Computed values

We ran hybrid DFT (HSE06) on Ga_Mg in alpha-magnesium hydride (1 of 16 replaced) (remark: doubtful: the moment doesn't fit the electron count, so bands are partly filled on this k-mesh) and found that its calculated largest spacing between adjacent energy levels near the Fermi level is 3.355 eV, its calculated energy separation between the highest filled and lowest empty states is 0.000 eV, its total spin magnetic moment of the cell is 0.500 μB and its maximum local spin moment is 0.153 μB.